DFT results

- HfTaW₂Si₂ (Fmm2): DFT (r2SCAN) a 5.057 angstrom, b-axis lattice constant 8.725 angstrom, cell parameter along the c axis 8.492 angstrom, D_calc 13.89 g/cm³, mean nearest-neighbor separation 2.580 angstrom, smallest interatomic separation 2.528 angstrom
- Sc₃HfPd₄ (R3̄m): DFT-PBEsol minimum optical phonon frequency ω_min at the Γ point (imaginary modes negative) 49.87 cm-1
- Nb₂Co₃Zn₂(101̄1) (R3̄m), 10.7 Å film: SOGGA (remark: doubtful: it includes the strain energy of another functional's geometry) γ_surf 2.60 J/m2
- BaHOCl(010) (Pnma), 4.8 Å film: DFT-PBEsol E_vac − E_CBM 1.36 eV
- Hf2TaS4Se2 (P3m1): DFT (r2SCAN) electronic density of states near the Fermi level (within about 0.4 eV) 0.256 states/eV per atom
- RbPS₃(110) (Immm), 21.4 Å film: r2SCAN+D3(BJ) E_vac − E_CBM 3.20 eV
- InAlBi2 (I-42d), Sn substituting for In, 1 in 8: DFT-PBEsol substitution energy E_sub 0.32 eV
- Zr₂V₃Al (R3̄m): PET-OMAD-S (machine-learned potential) heat of formation -0.12 eV atom⁻¹
- Mg3YRhNi7 (Cm), Cd substituting for Mg (next to 1 Mg, 9 Ni, 3 Rh and 3 Y), 1 in 9: r2SCAN+SOC (remark: doubtful: it includes the strain energy of another functional's geometry) substitution energy E_sub 0.44 eV
- CaAu2In2, (100) film, about 9 Å thick (on the ordered crystal's own axes), with Si for the outermost In: hybrid DFT (HSE06) electronic density of states near the Fermi level (within about 0.2 eV) 0.438 states/eV per atom
- Ti₄CuSi₄ (C2/m): MACE-MPA-0 (machine-learned potential) Hill shear modulus 86.55 GPa, Hill Young's modulus EH 217.3 GPa, Poisson's ratio from the Hill-averaged bulk and shear moduli 0.256, polycrystalline longitudinal sound velocity 7.487 km/s, polycrystalline transverse sound velocity 4.290 km/s, Debye temperature (elastic) 583.1 K
- TaW₂Mo(010) (Imm2), 11.2 Å film: hybrid DFT (HSE06) electronic density of states near the Fermi level (within about 0.2 eV) 0.486 states/eV per atom
- Ag₁₄InSn (P4/mmm), neutral In-on-Ag antisite defect (In_Ag) (site 2 of 5), 32-atom cell: DFT (r2SCAN) electronic density of states near the Fermi level (within about 0.4 eV) 0.288 states/eV per atom
- CoNiAl₆ (R3m): BEEF-vdW calculated VBM–CBM gap 0.00 eV
- Sc4PdAg3 (P4/mmm): DFT (r2SCAN) cell volume per atom 19.4 Å³/atom
- ZrPtS₃Te (P3m1): rev-vdW-DF2 Hill shear modulus 24.54 GPa, Hill Young's modulus EH 60.70 GPa, elastic constant C11 124.8 GPa, elastic constant C12 32.01 GPa, elastic constant C13 16.08 GPa